Computed values

| Compound | Space group | System | Theory | Specific surface energy [J/m²] |
|---|---|---|---|---|
| orthorhombic MgSiN2 | Pna21 | (010) surface, 9.7 Å film | PET-OMAD-S (machine-learned potential) | 2.08 |